Task: estimate the r2SCAN+rVV10//rev-vdW-DF2 result for Al(C2H5)(acac) on IrAl(110) terminated by both Al and Ir (acac: acetylacetonate) (remark: the same calculation in rev-vdW-DF2 missed its lab check).
Answer: formation energy (against Al(s), CH4(g), H2O(g) and H2(g)) 2.87 eV

Task: estimate the r2SCAN result for O interstitial in 3:1:1 (In:Ga:Zn) amorphous In-Ga-Zn oxide (incorporated as peroxide when the defect charge is 0, one O forming bonds of 2.19 and 2.25 Å to In, the other of 2.05 Å to Zn and 2.23 Å to In, Fermi level at the CB minimum, chemical potential set by ½O2) (remark: a learned potential made the glass; not checked against measurements, and a related check on crystals missed; one site in one model; includes a lasting rearrangement of the glass).
Answer: formation energy (charge -2) -0.33 eV

Q: What does rev-vdW-DF2 give for CH3CH(CH3)NCHCHNC(CH)CH3 adsorbed on the Al/Co termination of CoAl(110) (remark: this method missed its lab check)?
A: The formation energy (against CH4(g), NH3(g) and H2(g)) is 6.14 eV.

Q: What does rev-vdW-DF2 give for CH3NCH adsorbed on Si-terminated ZrSi2(021) (axes c < a < b) (remark: this method missed its lab check)?
A: The formation energy (against CH4(g), NH3(g) and H2(g)) is 1.59 eV.

Task: estimate the rev-vdW-DF2 result for W(CH2) on the (110) surface of tungsten (remark: this method missed its lab check).
Answer: formation energy (against W(s), CH4(g) and H2(g)) 1.73 eV

Q: What does HISS give for F interstitial in 3:2:1 (In:Ga:Zn) amorphous In-Ga-Zn oxide (at a site where it rests at charge -1 as a fluoride ion, with F bonded to Ga at 2.04 Å, Zn at 2.22 Å, In at 2.26 Å, Fermi level at the conduction band minimum, against ½F2) (remark: a learned potential made the glass; not checked against measurements; one site in one model)?
A: The formation energy (charge -1) is -3.74 eV.

Task: estimate the DD-PBE0 result for interstitial O in a-InGaZnO4 at a reduced density of 5.24 g/cm³ (at a site where it rests at charge 0 as a peroxide ion, with O bonded to Ga at 1.86 Å, In at 2.18 Å, and O bonded to Zn at 2.02 Å, In at 2.18 Å, Fermi level at the conduction band minimum, against ½O2) (remark: a learned potential made the glass; not checked against measurements, and a related check on crystals missed; a single hole may be bound too weakly; one site in one model).
Answer: formation energy (charge -1) -0.21 eV

Q: What does HSE06 (relaxed in HSE06) give for the fluorine-on-oxygen substitutional defect in Ga2O3 (amorphous) (relative to half a molecule each of F2 and O2, electron chemical potential at the CBM, O site originally bonded to Ga at 1.81, 1.89 and 1.90 Å) (remark: a learned potential made the glass; not checked against measurements; one site in one model)?
A: The formation energy (charge +1) is 0.41 eV.

Q: What does rev-vdW-DF2 give for CH3N on Si-precovered (13.5 nm⁻²), Si-terminated CoSi2(111) (1.12 nm² of surface per periodic cell) (remark: this method missed its lab check on clean surfaces; the surface itself rearranges)?
A: The formation energy (against CH4(g), NH3(g) and H2(g)) is 0.21 eV and the change in adsorption energy from the clean surface (positive if weaker) is -0.88 eV.

Task: estimate the r2SCAN+rVV10//rev-vdW-DF2 result for SiH3SiH2 adsorbed on a (111) iridium surface already carrying 3.1 acetylacetonate groups per square nanometer (1.61 nm² cell, acac: acetylacetonate) (remark: the same calculation in rev-vdW-DF2 missed its lab check on clean surfaces; the layer rearranges into a higher form than its reference, and a lower one may exist; the layer has a lower arrangement that the search missed; the search may have missed a lower arrangement of the layer).
Answer: formation energy (against SiH4(g) and H2(g)) -1.69 eV

Task: estimate the r2SCAN result for interstitial O in amorphous In-Zn oxide (In:Zn = 1:3) (at a site where it rests at charge 0 as a peroxide ion, with O bonded to Zn at 2.12 Å, In at 2.16 Å, and O bonded to Zn at 1.99 Å, Zn at 2.04 Å, Zn at 2.13 Å, Fermi level at the conduction band minimum, against ½O2) (remark: a learned potential made the glass; not checked against measurements, and a related check on crystals missed; one site in one model).
Answer: formation energy (charge 0) 0.54 eV and formation energy (charge -2) -0.52 eV

Task: estimate the optB88-vdW//rev-vdW-DF2 result for CH3CHCH3 on (131)-oriented C54 TiSi2 with a mixed Si/Ti terminating layer (crystal axes chosen so that a < b < c) (remark: the same calculation in rev-vdW-DF2 missed its lab check).
Answer: formation energy (against CH4(g) and H2(g)) 1.13 eV